Calculated properties

[r²SCAN] trigonal AgRh2Sr6 (P-31m): electronic density of states near the Fermi level (within about 0.2 eV) = 0.556 states/eV per atom
[TM] hexagonal Ni12Pt2Si7 (P-6), neutral vacancy on the Pt sublattice (site 2 of 2), 42-atom host supercell: electronic density of states near the Fermi level (within about 0.4 eV) = 0.451 states/eV per atom
[r²SCAN] monoclinic Ga2Sc2GeO8 (C2/m), neutral Sc self-interstitial, 26-atom cell, chemical potentials of the pure elements: defect formation energy = -1.21 eV
[BEEF-vdW] (100) orthorhombic AlV5 surface (Cmmm), t_film = 4.3 Å: electronic density of states near the Fermi level (within about 0.2 eV) = 1.262 states/eV per atom